{"compound": "amorphous InGaZnO4 of low density (4.75 g/cm³)", "system": "O atom (bonded to 2 Ga and 1 Zn at 1.85 to 2.08 Å), defect-free, quenched sample 6", "method": "r2SCAN", "remark": "such values missed their lab check; a learned potential made the glass", "quadrupole coupling C_Q of ¹⁷O [MHz]": 4.85, "field-gradient asymmetry η": 0.57}